Compound, Symmetry, System, Theory, Remark, Result
La2ScRh4Si3, C222, -, TM, -, mean density of states in a window of roughly ±0.4 eV centred on EF 0.592 states/eV per atom
Pt7Ag6, R-3m, -, HISS, doubtful, mean density of states in a window of roughly ±0.4 eV centred on EF 0.334 states/eV per atom
Ni3In7, "Im-3m, no. 229", "neutral In self-interstitial (In_i), supercell of 40 atoms", BEEF-vdW, -, mean density of states in a window of roughly ±0.4 eV centred on EF 0.277 states/eV per atom
YAgCuIn, F-43m, "neutral Cu-on-Ag antisite, 32-atom cell", DFT (LDA), -, mean density of states in a window of roughly ±0.4 eV centred on EF 0.378 states/eV per atom
Cu3Au-type TaIr3, -, -, MS-PBEl, -, mean density of states in a window of roughly ±0.4 eV centred on EF 0.395 states/eV per atom
ordered Ta0.5Nb0.5W, "Pmmm, no. 47", "neutral Ta-site vacancy (V_Ta), supercell of 32 atoms", WC, -, mean density of states in a window of roughly ±0.4 eV centred on EF 0.736 states/eV per atom
Ti3TaNb3C7, R3m, "N substituting for C (site 5 of 7), 14.3% N", DFT-r2SCAN, -, mean density of states in a window of roughly ±0.4 eV centred on EF 0.314 states/eV per atom
Cu9ZnGa2, "P4/mmm, no. 123", "neutral Zn-site vacancy (V_Zn), supercell of 48 atoms", DFT (LDA), -, mean density of states in a window of roughly ±0.4 eV centred on EF 0.293 states/eV per atom
ordered Hf0.8Zr0.2S1.8Te0.2, "P3m1, no. 156", -, rMS-RPBEl, -, mean density of states in a window of roughly ±0.4 eV centred on EF 0.201 states/eV per atom
Ti2ZnN MAX phase, -, "Mo substitutional on Ti (Mo_Ti), 1 in every 16 substituted", r2SCAN+SOC, -, mean density of states in a window of roughly ±0.4 eV centred on EF 0.496 states/eV per atom
Fe2Co2PtNi3, Pmm2, -, SCAN+rVV10, -, mean density of states in a window of roughly ±0.4 eV centred on EF 0.584 states/eV per atom; spin polarisation in the vicinity of the Fermi level -53.73 %; largest local spin magnetic moment μ_spin 3.221 Bohr magnetons
Mg2Au4CuSn, "R-3m, no. 166", "neutral Au-site vacancy (V_Au) (14-fold site), supercell of 32 atoms", DFT-r2SCAN, -, mean density of states in a window of roughly ±0.4 eV centred on EF 0.278 states/eV per atom
ScHfSb, "P4/nmm, no. 129", "neutral Sc self-interstitial (Sc_i), supercell of 24 atoms", TM, -, mean density of states in a window of roughly ±0.4 eV centred on EF 0.832 states/eV per atom
Fe6GaGe, "P-6m2, no. 187", "neutral antisite Ge on the Fe sublattice (Ge_Fe) (site 2 of 2), supercell of 24 atoms", DFT-HSE06, -, mean density of states in a window of roughly ±0.4 eV centred on EF 0.328 states/eV per atom; spin polarisation in the vicinity of the Fermi level -28.00 %; total spin moment per cell 47.23 Bohr magnetons; largest local spin magnetic moment μ_spin 2.982 Bohr magnetons
Ti3NbGe8, "C222, no. 21", "Hf substitutional on Ti (Hf_Ti) (site 2 of 2), 1 in every 6 substituted", DFT-r2SCAN, -, mean density of states in a window of roughly ±0.4 eV centred on EF 0.306 states/eV per atom
MgTaRuCo, "F-43m, no. 216", "neutral antisite Ru on the Mg sublattice (Ru_Mg), supercell of 32 atoms", DFT-r2SCAN, -, mean density of states in a window of roughly ±0.4 eV centred on EF 0.368 states/eV per atom; spin polarisation in the vicinity of the Fermi level 13.25 %; total spin moment per cell 3.862 Bohr magnetons; largest local spin magnetic moment μ_spin 1.075 Bohr magnetons